First-principles data

crystal	system	method	remark	result
Al-on-Ru substitutional defect at a CsCl-type RuAl asymmetric grain boundary (Σ27, 35.4°, (1 -4 1)/(-11 -4 5))	most favorable arrangement found at an antisite density of 7.06 nm⁻²	r2SCAN + Landauer transport	this method missed its lab check on pure metals' clean boundaries; includes any change in the boundary's own structure; a lower structure may exist; may depend on the cell's size; may not be converged	solute-induced increase in specific grain boundary resistance 1.2 fΩ m²
Si at the Σ5 (310)[001] symmetric tilt grain boundary in bcc Mo	substituting for Mo, 3.19 solute atoms per nm²	PBEsol + Landauer transport	the same calculation in r2SCAN missed its lab check on pure metals' clean boundaries; the solute changed the boundary's structure	solute-induced increase in specific grain boundary resistance 0.303 fΩ m²; resistance-area product 0.939 fΩ m²; average reflection probability R 54.3 %; Landauer conductance per unit area 0.5784 ×10¹⁵ S/m²
Cl-decorated Σ9 (221)[1-10] symmetric tilt grain boundary in fcc Cu	substitutional (Cu replaced), solute loading 5.21 atoms per nm²	r2SCAN + Landauer transport	this method missed its lab check on pure metals' clean boundaries; the solute changed the boundary's structure	solute-induced increase in specific grain boundary resistance 0.702 fΩ m²; resistance-area product 0.950 fΩ m²; average reflection probability R 52.0 %; Landauer conductance per unit area 0.5473 ×10¹⁵ S/m²
P substituting for Sc at the Σ5 (310)[001] symmetric tilt grain boundary in L12 Al3Sc	0.95 solute atoms per nm²	PBEsol + Landauer transport	the same calculation in r2SCAN missed its lab check on pure metals' clean boundaries; may not be converged	solute-induced increase in specific grain boundary resistance 0.24 fΩ m²; resistance-area product 2.00 fΩ m²; average reflection probability R 53.8 %; Landauer conductance per unit area 0.2686 ×10¹⁵ S/m²
Cl-decorated Σ9 (221)[1-10] symmetric tilt grain boundary in fcc Rh	substitutional (Rh replaced), solute loading 4.62 atoms per nm²	PBEsol + Landauer transport	the same calculation in r2SCAN missed its lab check on pure metals' clean boundaries; the solute changed the boundary's structure; may not be converged	solute-induced increase in specific grain boundary resistance 0.12 fΩ m²; resistance-area product 0.527 fΩ m²; average reflection probability R 54.2 %; Landauer conductance per unit area 1.028 ×10¹⁵ S/m²
interstitial O at the Σ7 (321)[-111] symmetric tilt grain boundary in CsCl-type NiAl	solute coverage of 1.09 nm⁻²	PBEsol + Landauer transport	the same calculation in r2SCAN missed its lab check on pure metals' clean boundaries; the solute changed the boundary's structure; may not be converged	solute-induced increase in specific grain boundary resistance -0.085 fΩ m²; resistance-area product 0.624 fΩ m²; average reflection probability R 39.6 %; Landauer conductance per unit area 0.6338 ×10¹⁵ S/m²
O at the 77° (9 -5 -4 -3)/(-3 8 -5 -7) asymmetric GB in hcp Ru	lowest-lying configuration found, 2.17 solute atoms nm⁻²	r2SCAN + Landauer transport	this method missed its lab check on pure metals' clean boundaries; the solute changed the boundary's structure	solute-induced increase in specific grain boundary resistance 0.076 fΩ m²; resistance-area product 0.780 fΩ m²; mean electron reflectivity seen from the (9 -5 -4 -3) grain 53.7 %; mean electron reflectivity seen from the (-3 8 -5 -7) grain 57.1 %; Landauer conductance per unit area 0.7104 ×10¹⁵ S/m²
oxygen at the Σ5 [001](310) symmetrical tilt grain boundary in fcc iridium	interstitial occupancy, solute areal density of 1.07×10¹⁴ cm⁻²	LAK + Landauer transport	the same calculation in r2SCAN missed its lab check on pure metals' clean boundaries; may not be converged	solute-induced increase in specific grain boundary resistance -0.041 fΩ m²; resistance-area product 0.779 fΩ m²; average reflection probability R 61.1 %; Landauer conductance per unit area 0.7839 ×10¹⁵ S/m²